Formula	Symmetry	Theory	Remark	Total magnetic moment per atom [Bohr magnetons per atom]
nickel zinc germanide (NiZnGe)	F-43m	r2SCAN meta-GGA	-	0.00
rubidium sodium ruthenium chloride (Rb<sub>2</sub>NaRuCl<sub>6</sub>)	P-3m1	r2SCAN+rVV10	the magnetic order is undecided	0.00